## Sc6Bi2SbS3 (C2/m), -0.8% uniaxial strain along [010]
MACE-MPA-0 (machine-learned potential) results
energy relative to the unstrained cell: 0.322 meV/atom
uniaxial stress, positive in tension: -0.590 GPa

## InVSe2 (No. 187), under +1.5% shear between [0001] and [1-100]
MACE-MPA-0 (machine-learned potential) results
energy relative to the unstrained cell: 0.127 meV/atom
shear stress: 0.116 GPa

## TiS (No. 187), under +2.25% shear between [1-100] and [0001]
MACE-MPA-0 (machine-learned potential) results
energy relative to the unstrained cell: 2.549 meV/atom
shear stress: 2.426 GPa

## Cs2GeP2 (No. 72), -2.4% (100) biaxial strain
DFT-r2SCAN results
energy relative to the unstrained cell: 7.175 meV/atom
mean in-plane stress, positive in tension: -1.409 GPa

## Cs3Au3P2 (No. 166), [11-20] axis strained uniaxially by +2.25%
rev-vdW-DF2 results
energy relative to the unstrained cell: 0.841 meV/atom
uniaxial stress, positive in tension: 0.366 GPa

## Zr2Al (I4/mcm), +1.5% uniaxial strain along [100]
EAM (force field) results
energy relative to the unstrained cell: 0.071 meV/atom
uniaxial stress, positive in tension: 0.033 GPa

## wurtzite InAs (P63mc), -3% biaxial strain in the (0001) plane
PET-OMAD-S (machine-learned potential) results
energy relative to the unstrained cell: 18.40 meV/atom
mean in-plane stress, positive in tension: -3.661 GPa

## body-centered cubic Mo, [110] axis strained uniaxially by -1%
PET-OMat-S (machine-learned potential) results
energy relative to the unstrained cell: 1.369 meV/atom
uniaxial stress, positive in tension: -2.757 GPa

## MgZnS2 (No. 122), [110] axis strained uniaxially by +2%
PET-OMat-S (machine-learned potential) results
energy relative to the unstrained cell: 1.743 meV/atom
uniaxial stress, positive in tension: 1.291 GPa

## ZnTe (No. 216), under +4.5% shear between [110] and [001]
DFT-PBEsol results
energy relative to the unstrained cell: 5.703 meV/atom
shear stress: 1.450 GPa

## stannite Cu2CdGeSe4 (I-42m), +0.8% uniaxial strain along [100]
PET-OMat-S+D3(BJ) (machine-learned potential) results
energy relative to the unstrained cell: 0.169 meV/atom
uniaxial stress, positive in tension: 0.283 GPa

## SiO2 (No. 5), [100] axis strained uniaxially by -1.5%
DFT (LDA) results
energy relative to the unstrained cell: 0.490 meV/atom
uniaxial stress, positive in tension: -0.635 GPa